Relaxed structures from a DFT study of CH2C(C)O adsorbed on Al/Cu-terminated η2-CuAl(001) (axes b < c < a)

They can include metastable forms and reference structures, such as a clean host or a free molecule. Learned potentials proposed many of the starting structures, and made any amorphous part.

A slab (Al60C3Cu55H2O), relaxed in rev-vdW-DF2 with the first 80 atoms held:
121
Lattice="11.861 0 0 -5.7262 10.3872 0 0 0 27.5" pbc="T T F"
Al 3.222 1.439 6
Cu 5.719 1.651 6.026
Al -0.295 3.516 6
Cu 2.202 3.728 6.026
Al 8.048 5.594 6
Cu -1.315 5.806 6.026
Al 4.531 7.671 6
Cu 7.028 7.883 6.026
Al 1.013 9.749 6
Cu 3.511 9.961 6.026
Al 8.217 1.863 6.053
Al 4.699 3.94 6.053
Al 1.182 6.018 6.053
Al -2.335 8.095 6.053
Al 6.008 10.173 6.053
Cu 1.074 1.818 7.314
Cu 9.417 3.895 7.314
Cu 5.9 5.973 7.314
Cu 2.382 8.05 7.314
Cu -1.135 10.128 7.314
Cu 10.333 1.429 7.399
Cu 6.815 3.507 7.399
Cu 3.298 5.584 7.399
Cu -0.219 7.662 7.399
Cu -3.737 9.739 7.399
Al 5.745 1.694 8.638
Al 2.228 3.772 8.638
Al -1.29 5.849 8.638
Al 7.054 7.926 8.638
Al 3.536 10.004 8.638
Al 2.954 0.985 8.86
Al -0.563 3.063 8.86
Al 7.78 5.14 8.86
Al 4.263 7.217 8.86
Al 0.745 9.295 8.86
Al 0.163 0.276 9.083
Al 8.507 2.353 9.083
Al 4.989 4.431 9.083
Al 1.472 6.508 9.083
Al -2.046 8.586 9.083
Cu 7.436 0.541 10.321
Cu 3.919 2.618 10.321
Cu 0.401 4.696 10.321
Cu -3.116 6.773 10.321
Cu 5.227 8.851 10.321
Cu 4.834 0.152 10.406
Cu 1.317 2.229 10.406
Cu -2.201 4.307 10.406
Cu 6.143 6.384 10.406
Cu 2.625 8.462 10.406
Al 9.552 0.107 11.668
Cu 0.189 0.319 11.694
Al 2.686 0.531 11.72
Al 6.035 2.185 11.668
Cu 8.532 2.397 11.694
Al -0.832 2.608 11.72
Al 2.517 4.262 11.668
Cu 5.015 4.474 11.694
Al 7.512 4.686 11.72
Al -1 6.34 11.668
Cu 1.497 6.551 11.694
Al 3.995 6.763 11.72
Al -4.518 8.417 11.668
Cu -2.02 8.629 11.694
Al 0.477 8.841 11.72
Cu 7.404 0.486 12.982
Cu 3.886 2.564 12.982
Cu 0.369 4.641 12.982
Cu -3.148 6.718 12.982
Cu 5.195 8.796 12.982
Cu 4.802 0.097 13.067
Cu 1.284 2.175 13.067
Cu -2.233 4.252 13.067
Cu 6.111 6.33 13.067
Cu 2.593 8.407 13.067
Al 0.214 0.362 14.305
Al 8.557 2.44 14.305
Al 5.04 4.517 14.305
Al 1.523 6.595 14.305
Al -1.995 8.672 14.305
Al 5.791 1.767 14.528
Al 2.267 3.849 14.513
Al 3.586 10.081 14.503
Al -1.277 5.884 14.599
Al 7.071 7.951 14.602
Al 2.987 1.041 14.734
Al -0.512 3.078 14.727
Al 4.248 7.281 14.744
Al 0.777 9.347 14.737
Al 7.803 5.18 14.762
Cu -0.327 7.569 16.04
Cu -3.759 9.608 16.027
Cu 10.268 1.269 16.052
Cu 6.751 3.365 16.075
Cu 3.205 5.447 16.056
Cu -2.849 7.198 16.125
Cu 7.702 0.967 16.165
Cu 4.181 3.062 16.169
Cu 0.629 5.135 16.172
Cu 5.511 9.275 16.191
Al 0.61 0.953 17.113
Al 8.958 3.023 17.143
Al 5.422 5.161 17.111
Al 1.855 7.201 17.133
Cu 3.047 1.141 17.229
Cu -0.456 3.183 17.227
Cu 0.83 9.436 17.235
Al 5.498 1.265 17.264
Al 1.993 3.396 17.288
Cu 7.908 5.193 17.311
Cu 4.351 7.355 17.262
Al 3.31 9.594 17.276
Al -1.678 9.231 17.544
Al -1.454 5.425 17.565
Al 6.774 7.64 17.55
C -3.45 6.865 18.203
C -2.333 7.224 19.003
O -1.303 6.374 19.096
C -2.115 8.567 19.479
H -3.015 9.12 19.767
H -1.271 8.691 20.165

A slab (Al60C3Cu55H2O), relaxed in rev-vdW-DF2 with the first 80 atoms held:
121
Lattice="11.861 0 0 -5.7262 10.3872 0 0 0 27.5" pbc="T T F"
Al 3.222 1.439 6
Cu 5.719 1.651 6.026
Al -0.295 3.516 6
Cu 2.202 3.728 6.026
Al 8.048 5.594 6
Cu -1.315 5.806 6.026
Al 4.531 7.671 6
Cu 7.028 7.883 6.026
Al 1.013 9.749 6
Cu 3.511 9.961 6.026
Al 8.217 1.863 6.053
Al 4.699 3.94 6.053
Al 1.182 6.018 6.053
Al -2.335 8.095 6.053
Al 6.008 10.173 6.053
Cu 1.074 1.818 7.314
Cu 9.417 3.895 7.314
Cu 5.9 5.973 7.314
Cu 2.382 8.05 7.314
Cu -1.135 10.128 7.314
Cu 10.333 1.429 7.399
Cu 6.815 3.507 7.399
Cu 3.298 5.584 7.399
Cu -0.219 7.662 7.399
Cu -3.737 9.739 7.399
Al 5.745 1.694 8.638
Al 2.228 3.772 8.638
Al -1.29 5.849 8.638
Al 7.054 7.926 8.638
Al 3.536 10.004 8.638
Al 2.954 0.985 8.86
Al -0.563 3.063 8.86
Al 7.78 5.14 8.86
Al 4.263 7.217 8.86
Al 0.745 9.295 8.86
Al 0.163 0.276 9.083
Al 8.507 2.353 9.083
Al 4.989 4.431 9.083
Al 1.472 6.508 9.083
Al -2.046 8.586 9.083
Cu 7.436 0.541 10.321
Cu 3.919 2.618 10.321
Cu 0.401 4.696 10.321
Cu -3.116 6.773 10.321
Cu 5.227 8.851 10.321
Cu 4.834 0.152 10.406
Cu 1.317 2.229 10.406
Cu -2.201 4.307 10.406
Cu 6.143 6.384 10.406
Cu 2.625 8.462 10.406
Al 9.552 0.107 11.668
Cu 0.189 0.319 11.694
Al 2.686 0.531 11.72
Al 6.035 2.185 11.668
Cu 8.532 2.397 11.694
Al -0.832 2.608 11.72
Al 2.517 4.262 11.668
Cu 5.015 4.474 11.694
Al 7.512 4.686 11.72
Al -1 6.34 11.668
Cu 1.497 6.551 11.694
Al 3.995 6.763 11.72
Al -4.518 8.417 11.668
Cu -2.02 8.629 11.694
Al 0.477 8.841 11.72
Cu 7.404 0.486 12.982
Cu 3.886 2.564 12.982
Cu 0.369 4.641 12.982
Cu -3.148 6.718 12.982
Cu 5.195 8.796 12.982
Cu 4.802 0.097 13.067
Cu 1.284 2.175 13.067
Cu -2.233 4.252 13.067
Cu 6.111 6.33 13.067
Cu 2.593 8.407 13.067
Al 0.214 0.362 14.305
Al 8.557 2.44 14.305
Al 5.04 4.517 14.305
Al 1.523 6.595 14.305
Al -1.995 8.672 14.305
Al 5.794 1.768 14.514
Al 2.268 3.845 14.532
Al -1.244 5.93 14.506
Al 7.068 7.956 14.594
Al 3.555 10.03 14.599
Al 2.989 1.044 14.73
Al -0.539 3.11 14.735
Al 7.844 5.16 14.745
Al 0.734 9.351 14.729
Al 4.298 7.257 14.775
Cu -3.827 9.651 16.015
Cu 10.287 1.287 16.051
Cu 6.738 3.366 16.06
Cu 3.207 5.459 16.077
Cu -0.324 7.53 16.056
Cu 5.466 9.294 16.12
Cu 7.716 0.959 16.18
Cu 4.181 3.063 16.168
Cu 0.649 5.134 16.166
Cu -2.875 7.233 16.194
Al 8.929 3.047 17.119
Al 5.417 5.163 17.119
Al 1.849 7.239 17.132
Al -1.658 9.307 17.122
Cu 3.053 1.142 17.223
Cu -0.48 3.209 17.227
Cu 0.817 9.452 17.226
Al 5.534 1.312 17.292
Al 1.97 3.338 17.268
Cu 7.854 5.303 17.262
Al -1.535 5.46 17.28
Cu 4.239 7.338 17.347
Al 0.563 0.898 17.471
Al 6.92 7.569 17.512
Al 3.294 9.703 17.633
C 5.445 8.631 18.176
C 5.251 9.756 19.032
O 0.028 0.333 19.108
C 3.94 10.015 19.582
H 9.541 0.582 20.102
H 3.447 9.164 20.067
